Simulation summary

formula & space group & functional & electron mass (at 3° from the normal to the bc plane) [m_e] & electron mass (along b) [m_e] & electron mass (at 3° from c) [m_e] \\
\hline
Ca$_2$VWO$_6$ (calcium vanadium tungsten oxide) & C2/m, #12 & r2SCAN+U & 0.89 & 1.4 & 1.5 \\